{"compound": "amorphous InGaZnO4 (cooled at 270 K/ps)", "system": "Zn atom (neighbours O at 1.85, 1.88, 2.08 and 2.09 Å; nearest metal In at 3.10 Å; 2.75 Å from the defect) at interstitial H (charge +1; as a hydroxyl; nearest metals In at 2.4 Å, In at 2.6 Å, Zn at 2.8 Å, Zn at 2.8 Å and Ga at 2.8 Å)", "method": "r2SCAN ΔSCF", "remark": "not checked against measurements; a learned potential made the glass; without the cell's charged background, about 0.2 eV higher per unit of positive charge", "core-level Zn 2p binding-energy shift (relative to its element's mean in the defect-free film) [eV]": -0.06}
{"compound": "gas-phase reaction cyclo[C(CH3)CH2CH2CHCHCH] → cyclo[C(CH2)CH2CHCHCHCH] + H2", "method": "ωB97M(2)//PBE0-D3(BJ)", "remark": "not checked against measurements", "reaction enthalpy at 298 K [kJ/mol]": 122.2}
{"compound": "Si₂N dangling-bond center near the Si(001)–Si₂N₂O interface after H addition", "system": "4.7 Å from interface 2 on the amorphous Si₂N₂O side", "method": "HISS", "remark": "one site in one model; a lower structure may be missing; not checked against measurements", "passivation reaction energy (negative if exothermic) exchanging atoms with H2 molecules (Fermi level at mid-gap of Si) [eV]": -2.15}
{"compound": "amorphous Si₃N₄ with 4.3×10¹⁴ cm⁻² NH₂ and 4.3×10¹⁴ cm⁻² NH", "system": "(cyclopentadienyl)tris(dimethylamido)hafnium adsorbed on a full inhibitor layer of butyltrihydroxysilane (bound by Si(nBu)(OH)3 + NH2* → SiC4H11O3* + NH3; 3.4 per nm²), less one molecule per cell,, supercell area of 1.16 nm²", "method": "r2SCAN+rVV10", "remark": "one patch of a glass that a learned potential made; the reference layer relaxed to a lower form; the slab has a lower form", "shortest distance from the molecule's H to an inhibitor's O [Å]": 2.27, "height of the precursor's Hf above the undisturbed layer's top heavy atom [Å]": -0.1, "net Bader charge of the adsorbed molecule [e]": 0.02}
{"compound": "bare NiSi(010), in the setting Pnma, whose b is the shortest axis", "system": "reaction H2 → H* + H*, 1.13 nm² cell", "method": "optB88-vdW//r2SCAN+rVV10", "remark": "r2SCAN+rVV10 missed its lab check on barriers; the slab has a lower form", "activation barrier (from the adsorbed state) [eV]": 0.44, "transition-state energy (relative to the separated reactants) [eV]": 0.34}
{"compound": "adsorbate-free anatase TiO₂(101)", "system": "ordered monolayer of the sulfonic acid C8H18O3S (R-SO3H → RSO3* + H*, R = octyl, H* on a surface anion), coverage 3.45 molecules nm⁻², 2 per surface cell", "method": "rev-vdW-DF2", "number of gauche bonds in the tails [per cell]": 0, "mean number of bonds to the surface [per molecule]": 1.5, "mean bond length from the molecule's O to the surface's Ti [Å]": 2.06}
{"compound": "free-standing β-Ga₂O₃ (001) slab (C2/m phase) with 6 cation layers", "system": "12.2 × 3.0 × 5.8 Å cell setting, 2×1 lateral supercell, uptake of 4 H₂O per 37 Å² of each surface", "method": "r2SCAN+rVV10", "remark": "not checked against measurements", "change from the bulk in the spacing between cation layers 1 and 2 (counted from the surface, mean of both faces) [%]": 0.2, "change from the bulk in the spacing between cation layers 2 and 3 (counted from the surface, mean of both faces) [%]": 0.0, "change from the bulk in the spacing between cation layers 3 and 4 (counted from the surface, mean of both faces) [%]": -0.1}
{"compound": "electron-induced ion-pair dissociation of gaseous Cr(CO)₆ into CO⁺ and Cr(CO)₅⁻", "method": "B2GP-PLYP-D3(BJ)//ωB97X-D3(BJ)", "remark": "not checked against measurements; spin-contaminated", "thermochemical threshold energy at 0 K [eV]": 14.28}
{"compound": "a-Ga-Zn-O (cation ratio Ga:Zn = 5:1)", "system": "O atom (bonded to 3 Ga and 1 Zn; 2.14 Å from the defect) at an O vacancy holding two H (charge 0; as two H on metals; the missing O was bonded to 3 Ga; nearest metals Ga at 1.6 Å, Ga at 2.0 Å, Ga at 2.1 Å, Ga at 3.5 Å and Ga at 3.5 Å)", "method": "HSE06 on r2SCAN geometries", "remark": "such values missed their lab check; a learned potential made the glass", "quadrupole coupling C_Q of ¹⁷O [MHz]": 2.25}
{"compound": "In-Ga-Zn oxide (amorphous, 2:2:1 metal atomic ratio)", "system": "O atom (bonded to 1 In, 1 Ga and 1 Zn; 2.50 Å from the defect) at interstitial H (charge +1; as a hydroxyl; nearest metals Ga at 2.4 Å, Zn at 2.5 Å, Ga at 2.5 Å, Ga at 2.8 Å and In at 2.9 Å)", "method": "r2SCAN", "remark": "such values missed their lab check; a learned potential made the glass; includes a lasting rearrangement of the glass", "quadrupole coupling C_Q of ¹⁷O [MHz]": 4.50, "field-gradient asymmetry η": 0.61}
{"compound": "H₂PO₄⁻-mediated Si–N bond breaking in the Si(NH₂)₂F-NHSiH₃ cluster model of silicon nitride in water", "system": "explicit solvation by 3 further H2O, 1 mol dm⁻³ etchant, by an associative mechanism", "method": "LC-ωPBE-D3(BJ)/SMD//B3LYP-D4", "remark": "this method missed its lab check", "Gibbs energy of the reactant complex relative to the separated reactants (25 °C) [kJ/mol]": 11.5, "Gibbs energy of the first transition state relative to the separated reactants (Si-O forms and H transfer, 25 °C) [kJ/mol]": 22.4, "Gibbs energy of the first intermediate relative to the separated reactants (adduct, 25 °C) [kJ/mol]": -34.9, "Gibbs energy of the second transition state relative to the separated reactants (H transfer, 25 °C) [kJ/mol]": -7.8, "Gibbs energy of the second intermediate relative to the separated reactants (adduct, 25 °C) [kJ/mol]": -19.8}
{"compound": "the gas-phase protolysis MoH2Cp2 + HCOOH → MoH2(HCOO)Cp + CpH", "method": "r2SCAN-D4//ωB97X-D3(BJ)", "remark": "the same calculation in ωB97M-V missed its lab check on activation energies; the saddle lies below the separated products", "activation enthalpy at 298 K (from separated reactants, singlet path) [kJ/mol]": 117.9}